compound; system; method; remark; quadrupole coupling C_Q of ¹¹⁵In [MHz]; field-gradient asymmetry η
a-InGaO (In:Ga = 3:1); "In atom (with a share of the trapped electrons; neighbours O at 2.19, 2.20, 2.25, 2.27 and 2.29 Å; nearest metal In at 3.04 Å; 1.97 Å from the defect) at an O vacancy (charge 0; the missing O was bonded to 3 In; nearest metals In at 1.7 Å, In at 2.0 Å, In at 2.1 Å, In at 3.7 Å and In at 3.7 Å)"; HSE06 on r²SCAN geometries; "such values missed their lab check, which had only other elements; a learned potential made the glass; the structure isn't a minimum in HSE06; it may ionize in a larger cell"; 121; 0.72